Calculated properties

H<sub>3</sub>OBr (R3m), sheet, 2 layers
functional: r²SCAN+rVV10
theoretical smallest direct gap: 5.416 eV